Simulation summary

With r2SCAN meta-GGA, we obtain for Rh2TiGa (#139) an absorption cross section per unit volume of a small sphere in water from 400 to 700 nm of 8.3 μm²/μm³ and an absorption cross section per unit volume of a small sphere in water from 700 to 1350 nm of 4.9 μm²/μm³.

Calculations on YMg2 (#62) with r2SCAN meta-GGA yield an absorption cross section per unit volume of a small sphere in water from 400 to 700 nm of 20 μm²/μm³ and an absorption cross section per unit volume of a small sphere in water from 700 to 1350 nm of 5.9 μm²/μm³.

With r2SCAN meta-GGA, we obtain for ScPtZn11 (#12) an absorption cross section per unit volume of a small sphere in water from 400 to 700 nm of 13 μm²/μm³ and an absorption cross section per unit volume of a small sphere in water from 700 to 1350 nm of 4.0 μm²/μm³.

Calculations on YMg5Pt6 (#10) with r2SCAN meta-GGA yield an absorption cross section per unit volume of a small sphere in water from 400 to 700 nm of 19 μm²/μm³ and an absorption cross section per unit volume of a small sphere in water from 700 to 1350 nm of 4.5 μm²/μm³.

With r2SCAN meta-GGA, we obtain for YPt2In5 (Immm) an absorption cross section per unit volume of a small sphere in water from 400 to 700 nm of 13 μm²/μm³ and an absorption cross section per unit volume of a small sphere in water from 700 to 1350 nm of 4.3 μm²/μm³.

With r2SCAN meta-GGA, we obtain for Pd5Ag2Sn (#139) an absorption cross section per unit volume of a small sphere in water from 400 to 700 nm of 19 μm²/μm³ and an absorption cross section per unit volume of a small sphere in water from 700 to 1350 nm of 3.7 μm²/μm³.

With r2SCAN meta-GGA, we obtain for RhZnIn2 (#194) an absorption cross section per unit volume of a small sphere in water from 400 to 700 nm of 15 μm²/μm³ and an absorption cross section per unit volume of a small sphere in water from 700 to 1350 nm of 6.6 μm²/μm³.

With r2SCAN meta-GGA, we obtain for Sc4GeSiC (#63) an absorption cross section per unit volume of a small sphere in water from 400 to 700 nm of 14 μm²/μm³ and an absorption cross section per unit volume of a small sphere in water from 700 to 1350 nm of 4.2 μm²/μm³.

Calculations on PuPd (#62) with r2SCAN meta-GGA yield an absorption cross section per unit volume of a small sphere in water from 400 to 700 nm of 18 μm²/μm³ and an absorption cross section per unit volume of a small sphere in water from 700 to 1350 nm of 5.3 μm²/μm³.

Calculations on LiCu2P2 (#139) with r2SCAN meta-GGA yield an absorption cross section per unit volume of a small sphere in water from 400 to 700 nm of 9.1 μm²/μm³ and an absorption cross section per unit volume of a small sphere in water from 700 to 1350 nm of 18 μm²/μm³.

Calculations on Sc4AsS4 (#87) with r2SCAN meta-GGA yield an absorption cross section per unit volume of a small sphere in water from 400 to 700 nm of 13 μm²/μm³ and an absorption cross section per unit volume of a small sphere in water from 700 to 1350 nm of 9.1 μm²/μm³.

With r2SCAN meta-GGA, we obtain for SrAl2Si2 (#164) an absorption cross section per unit volume of a small sphere in water from 400 to 700 nm of 5.8 μm²/μm³ and an absorption cross section per unit volume of a small sphere in water from 700 to 1350 nm of 1.4 μm²/μm³.

With r2SCAN meta-GGA, we obtain for Pt9Ga3B4 (#190) an absorption cross section per unit volume of a small sphere in water from 400 to 700 nm of 13 μm²/μm³ and an absorption cross section per unit volume of a small sphere in water from 700 to 1350 nm of 5.5 μm²/μm³.

Calculations on Hf3Fe2Ru (#123) with r2SCAN meta-GGA yield an absorption cross section per unit volume of a small sphere in water from 400 to 700 nm of 9.9 μm²/μm³ and an absorption cross section per unit volume of a small sphere in water from 700 to 1350 nm of 4.9 μm²/μm³.

Calculations on TiNiPd2 (#123) with r2SCAN meta-GGA yield an absorption cross section per unit volume of a small sphere in water from 400 to 700 nm of 8.0 μm²/μm³ and an absorption cross section per unit volume of a small sphere in water from 700 to 1350 nm of 1.7 μm²/μm³.

Calculations on LaS (P63/mmc) with r2SCAN+rVV10 yield an absorption cross section per unit volume of a small sphere in water from 400 to 700 nm of 21 μm²/μm³ and an absorption cross section per unit volume of a small sphere in water from 700 to 1350 nm of 10 μm²/μm³.